Computed values

elementary step TiH(NH₂)* → Ti(NH₂)* + H* at the N/Ti-terminated (100) surface of TiN
functional: rev-vdW-DF2
Ti-H distance in the transition state (breaking bond): 3.60 Å
magnitude of the transition state's imaginary frequency (rigid slab): 444 cm-1
net Bader charge on the adsorbate in the transition state: -0.17 e
zero-point correction to the forward barrier: -0.07 eV

the gas-phase dissociative electron attachment e⁻ + GeH2Cl2 → GeH2Cl⁻ + Cl
functional: B2GP-PLYP-D3(BJ)//ωB97X-D3(BJ)
remark: not checked against measurements
thermochemical threshold energy at 0 K: 1.81 eV

Cu (space group Fm-3m, cubic), substitutional-interstitial Mn-H pair (Mn on the Cu site), 108-site cell, d_pair = 3.13 Å, 3 host neighbors in common, CN(H–Cu) = 6
functional: r2SCAN
magnetic moment of Mn: 3.95 μB
magnetic moment of H: 0.00 μB

Co (space group P6₃/mmc, hexagonal), brittle cleavage along a (0001) sheet of Mo solutes occupying Co lattice sites, 4.78 Mo atoms/nm² (1 per 4 primitive surface cells), charge-neutral supercell, cleaved between atomic layers 1.98 Å apart, Mo on the relaxed cleavage surface
functional: PBEsol
Bader charge of Mo: 0.48 e
shortest Mo-Co distance: 2.459 Å
height of Mo above the outermost host atom: 0.08 Å
magnetic moment of Mo: 0.44 μB

zirconium aluminum carbide (Zr₅Al₃C) (space group P6₃/mcm, hexagonal), crystal structure from r2SCAN
functional: LAK
mean Fermi velocity: 3.95 ×10⁵ m/s

gas-phase fragmentation of the GeH₂(OH)₂⁻ anion to GeH(OH)₂⁻ and atomic hydrogen
functional: ωB97M-V//ωB97X-D3(BJ)
remark: not checked against measurements; the ion is at best metastable
dissociation energy at 0 K: 0.91 eV

Zr2Si (space group I4/mcm), jump of one host Zr atom into a neighboring Zr vacancy, 3.17 Å jump with fractional vector 0.18, 0.18, -0.5
functional: r²SCAN + a wind-force scattering model
remark: this method missed its lab check; not relaxed in its magnetic state; its sign is often wrong in transition metals
electron-wind coefficient K, the wind's effective charge times the resistivity (negative if pushed along the electron flow) (current along the jump): 414 μΩ cm
electron-wind coefficient K, the wind's effective charge times the resistivity (negative if pushed along the electron flow) (current along c): 261 μΩ cm
electron-wind coefficient K, the wind's effective charge times the resistivity (negative if pushed along the electron flow) (current across c): 775 μΩ cm

180° domain wall on the (010) plane of Pca2_1 Hf₀.₇₅₀Ce₀.₂₅₀O₂, no phase flip of the tetragonal pattern, polar layers coincident across the wall, a single random decoration of 216 lattice sites
functional: r²SCAN+rVV10
remark: not checked against measurements; the walls aren't all flat
wall energy: 83 mJ/m²

CH₃NCH₂(ads) on NiSi(111) with Ni/Si termination
functional: detailed balance with unit sticking on rev-vdW-DF2
remark: this method missed its lab check on binding energies
log10 of the desorption rate constant in s⁻¹ (200 °C): -6.8
log10 of the desorption rate constant in s⁻¹ (300 °C): -2.4
log10 of the desorption rate constant in s⁻¹ (400 °C): 0.6

sapphire (Al₂O₃), defect pair of an O vacancy and Si at the Al position, charge -2, spin 1/2, about C1 symmetry, nucleus: O with 4 Al at 1.84 to 2.16 Å, 3.29 Å from the atom with the most spin
functional: HSE06
net p spin on the atom (in its PAW sphere): 0.012 electrons

an O vacancy in amorphous In-Zn oxide (In:Zn = 1:3), 153-atom sample no. 6
functional: HSE06 (relaxed in HSE06) + transition-state theory with r²SCAN prefactors
remark: a learned potential made the glass; not checked against measurements; corrected for the glass's own relaxation
activation energy of the defect's diffusivity (charge +2, 100 to 400 °C): 1.40 eV
log10 of the diffusivity's Arrhenius prefactor in cm²/s (charge +2, 100 to 400 °C): -0.3

perovskite SrTiO₃ with 2 Er substituting for Ti and 1 O vacancy per 4 formula units, minimum-energy configuration among those sampled, fully optimized, Pm symmetry, a ≤ b ≤ c in pseudocubic notation, monodomain, clamped-cell response at 0 K
functional: r²SCAN+rVV10 with PBEsol's Born charges and ε∞
remark: this method missed its lab check; omits the quantum motion that keeps real SrTiO3 non-polar
mean static permittivity: 21.8
static permittivity along a: 25.1
static permittivity along b: 22.3
static permittivity along c: 18.1

bilayer-stepped 4H-SiC(000-1), otherwise H-saturated, reaction Al(CH3)3(g) → Al(CH3)2* + CH3* (dissociative adsorption) at two neighbouring atoms of a step's edge (bare Si and bare Si), cell cross-section 2.62 nm² parallel to the surface
functional: r²SCAN+rVV10
remark: this method missed its lab check on barriers; a spin crossing wasn't calculated; no saddle was found
activation barrier (from the start of the path): 0.00 eV

the gas-phase dissociative electron attachment e⁻ + PdCp(allyl) → PdCp⁻ (rearranged) + allyl
functional: PBE0-D3(BJ)//ωB97X-D3(BJ)
remark: not checked against measurements
thermochemical threshold energy at 0 K: 1.64 eV

the aqueous cleavage of the Si-Ge bond of Si(OSiH3)(GeH3)2-GeH3 (a cluster model of SiGe under its native oxide) by HF2⁻, 3 further explicit waters, etchant at 1 mol/L, associative path
functional: ωB97M-V/C-PCM//B3LYP-D4
remark: this method missed its lab check; the change with temperature is unreliable; rough, as its top isn't a saddle; ωB97M-V's barriers for Ge and SiGe are far above those from measured etch rates
log10 of the Eyring rate per bond in s⁻¹ (80 °C, 1 mol/L of etchant): 2.0

gas-phase reaction Co(C2Me2)(CO)2(NO) → Co(C2Me2)(CO)(NO) + CO, C2Me2: 2-butyne
functional: PBE0-D3(BJ)
remark: this method missed its lab check; the functionals disagree widely
bond dissociation enthalpy at 298 K: 66.3 kJ/mol
reaction entropy at 298 K and 1 bar: 144 J/(mol K)

reaction [Cu(C₃H₂O₄)(H₂O)₃](aq) ⇌ [Cu(C₃H₂O₄)(OH)(H₂O)₂]⁻(aq) + H⁺(aq), ligand, in any protonation state: malonate
functional: PBE0-D3(BJ)/SMD//B3LYP-D4 with 12 explicit outer waters
remark: the same calculation in ωB97M-V/SMD missed its lab check; the method's mean absolute error on like measurements is 2.2 log units
pKa at 25 °C: 8.7

the reaction Ru(PhEt)* → Ru* + PhEt* on Ru(10-11), PhEt: ethylbenzene
functional: harmonic transition-state theory on r²SCAN+rVV10//rev-vdW-DF2
remark: the same calculation in rev-vdW-DF2 missed its lab check on barriers; close to its periodic image, so may depend on the cell's size; DFT didn't follow the whole path
log10 of the forward rate constant in s⁻¹ (200 °C): 2.1
log10 of the forward rate constant in s⁻¹ (300 °C): 3.8
log10 of the forward rate constant in s⁻¹ (400 °C): 5.0
log10 of the backward rate constant in s⁻¹ (300 °C, per site at unit coverages): -0.7

Mo(110), with half a layer of O in threefold hollows (2×1), surface Mo atom (bonded to 2 O and 10 Mo, and to Cl of the adsorbate; 1.1 Å below the adsorbate-free surface's top heavy atom; one of 2 alike) beside the adsorbed product of the step HfCl4 → HfCl3* + Cl*, coverage 0.89 per nm²
functional: r²SCAN ΔSCF on r²SCAN+rVV10 geometries
remark: its lab check passed, but had no case like this; the product may have lower forms
core-level Mo 3d5/2 binding energy (from the Fermi level, calibrated to one measured line): 228.28 eV
core-level Mo 3d5/2 binding-energy shift (relative to the substrate's own line): 0.38 eV
initial-state part of the Mo 3d5/2 shift (relative to the substrate's own line): 0.46 eV
final-state (screening) part of the Mo 3d5/2 shift (relative to the substrate's own line): -0.08 eV

Cl substituting for Mo at the coincidence interface of tetragonal MoSi₂(110) with Ti-terminated TiN(111), 1 solute per 0.71 nm², 4:9 surface unit cell match, twist angle 0.1°, TiN strain 0.9% and 0.6%
functional: RPBE
remark: not checked against measurements; an idealized interface, with no sites tried inside the TiN
segregation energy from a substitutional site in bulk MoSi2 (negative if bound) (most stable site): -3.06 eV

Rh (space group Fm-3m, cubic), Mn substituting for Rh at the (111) coherent twin boundary
functional: r2SCAN
Bader charge of Mn (on the site nearest the fault plane): 0.89 e
distance from Mn to its nearest atom (on the site nearest the fault plane): 2.686 Å
Bader charge of Mn (far from the fault): 0.90 e
distance from Mn to its nearest atom (far from the fault): 2.679 Å
relaxation volume (far from the fault): 0.0 Å³

gaseous triisopropoxyborane (B(OiPr)3), C atom (bonded to 3 H and C; one of 6 alike), isolated molecular species
functional: PBEsol ΔSCF on r²SCAN+rVV10 geometries
core-level C 1s binding energy (from the vacuum level, calibrated to one measured line): 290.32 eV
core-level C 1s binding-energy shift (relative to C bonded to 4 H in gaseous CH4): -0.52 eV

β-Si₃N₄(0001) surface with 6.0 NH₂ groups and 6.0 NH groups per nm², etch step (*N)2TiF2 + HF(g) → (*N)TiF3 + *NH (HF breaking the Ti-N back bond; once the site has reacted with 1 HF; Ti in place of the reacting Si atom; the site also has a dative bond to *NH2), computational cell spanning 1.50 nm² in the surface plane
functional: RPBE//r²SCAN+rVV10
remark: not checked against measurements; a lower adsorbed state, with the proton already passed, may exist
adsorption energy before reaction (negative if bound): -0.45 eV

gaseous Ge(allyl)2, name: bis(allyl)germanium
functional: ωB97X-D3(BJ)
shortest Ge-C distance (center to ligand): 2.036 Å
longest Ge-C distance (center to ligand): 3.980 Å
allyl-Ge-allyl angle: 83 degrees

Nb7As4 (space group C2/m), r2SCAN structure, axes b < c < a
functional: PBEsol + Boltzmann transport with a constant mean free path
remark: the same calculation in r2SCAN missed its lab check; a component's sign depends on the scattering that is assumed
ordinary weak-field Hall coefficient at 295 K (negative if electron-like) (averaged over directions): -0.903 ×10⁻¹⁰ m³/C

the gas-phase reaction TeCl(OtBu) → TeCl + OtBu
functional: PBE0-D3(BJ)
remark: not checked against measurements; spin-orbit coupling is treated only roughly
bond dissociation enthalpy at 298 K: 215.6 kJ/mol
reaction entropy at 298 K and 1 bar: 163 J/(mol K)

the gas-phase reaction MoO2Cl2(NH2Me) → MoO2Cl2 + MeNH2
functional: a collision-limit estimate on CCSD(T)//PBE0-D3(BJ)
remark: not checked against measurements
log10 of an upper bound on the high-pressure rate constant in s⁻¹ (200 °C): 8.7
log10 of an upper bound on the high-pressure rate constant in s⁻¹ (300 °C): 10.4
log10 of an upper bound on the high-pressure rate constant in s⁻¹ (400 °C): 11.6

gas-phase dissociative electron attachment e⁻ + Ni(EtCp)(OH) → Ni(OH)⁻ + EtCp
functional: r²SCAN-D4//ωB97X-D3(BJ)
remark: not checked against measurements; a ground state's spin is unsure
thermochemical threshold energy at 0 K: 2.46 eV

a-SiO₂ (4.1 OH/nm²), reaction O-H* + RuCp2 → O-Ru(C5H5)* + CpH (RuCp2 = bis(cyclopentadienyl)ruthenium) at a full inhibitor layer of butylphosphonic acid (bound by BuPO3H2 + OH* → PC4H10O3* + H2O; 3.4 per nm²), cell footprint 1.45 nm²
functional: rev-vdW-DF2//r²SCAN+rVV10
remark: not checked against measurements; a structure isn't fully relaxed; from a constrained structure, not a true saddle; one patch of a glass that a learned potential made; the slab has a lower form
transition-state energy (relative to the separated reactants): 6.16 eV
activation barrier (from the adsorbed state): 6.89 eV
shift of the transition-state energy by the inhibitor (inhibited less uninhibited surface, each at its best site): 5.52 eV

clean CoSi₂(111) surface with Si–Co–Si trilayer termination, Si atom (bonded to 2 N and 2 C) of intact adsorbed SiMe2(NMe2)2, adsorption density 0.91 nm⁻²
functional: r²SCAN on r²SCAN+rVV10 geometries
Bader charge of Si (ground state): 2.87 e

amorphous Ga-Zn oxide (Ga:Zn = 1:1), O atom (neighbours Ga at 1.83 Å (which has 3 O), Zn at 1.94 Å (4 O), Zn at 1.98 Å (4 O); 2.82 Å from the defect) at an O vacancy holding one H (charge 0; as H on metal; the missing O was bonded to 2 Ga and 1 Zn; nearest metals Zn at 1.8 Å, Ga at 1.9 Å, Ga at 2.1 Å, Zn at 3.4 Å and Ga at 3.5 Å)
functional: LAK on r²SCAN geometries
remark: not checked against measurements; a learned potential made the glass; this form is never the stable one in HSE06
isotropic ¹⁷O hyperfine coupling: -33.9 MHz
principal ¹⁷O hyperfine value (smallest in size): -22.8 MHz
principal ¹⁷O hyperfine value (middle in size): -23.5 MHz
principal ¹⁷O hyperfine value (largest in size): -55.6 MHz

zinc indium gallium oxide (ZnInGaO₄) (space group R3m, rhombohedral), Na at the Ga position, ordered cell, defect charge -2
functional: r2SCAN
distance from Na to O (the 3 nearest O): 2.15 Å
stretching force constant between Na and O (the 3 nearest O): 4.0 eV/Å²
distance from Na to O (the 4th nearest O): 2.17 Å
stretching force constant between Na and O (the 4th nearest O): 3.5 eV/Å²
distance from Na to O (the 5th nearest O): 2.29 Å
stretching force constant between Na and O (the 5th nearest O): 1.7 eV/Å²